Mn$_{6}$Fe$_{3}$Co$_{2}$Ni (Cm, no. 8), biaxial ε$_{∥}$ = +1%, (001) plane
functional: PET-OMAD-S (machine-learned potential)
energy relative to the unstrained cell: 3.016 meV/atom
mean in-plane stress, positive in tension: 4.717 GPa

Rb$_{3}$NbO$_{4}$ (I-42m, no. 121), biaxial ε$_{∥}$ = +4.5%, (100) plane
functional: vdW-DF-C09
energy relative to the unstrained cell: 9.282 meV/atom
mean in-plane stress, positive in tension: 1.349 GPa